Simulation summary

r2SCAN+rVV10 predicts that C2H12Ga2N2 (space group P21/c) (+1.5% shear, axes [001] and [010]) has a theoretical band gap of 5.11 eV.